compound & symmetry & case & method & formation energy [eV/atom] \\
\hline
V₂.₂₅Cr₀.₇₅S₄ & C2/m, no. 12 & random solid solution & r²SCAN & -1.23 \\